Computed values

We ran r2SCAN+rVV10 on one Kr atom in amorphous TiSi2O6 network (remark: not checked against measurements; a learned potential made the glass; in some cells counted from a lower form of the glass) and found that its median diffusion activation energy E_D (5 cells, maximum along the most favourable pathway through the glass, measured from the most stable site) is 2.09 eV and its diffusion barrier including zero-point energy, from the lowest-energy site to the top of the easiest path through the glass (median over 5 cells) is 2.11 eV.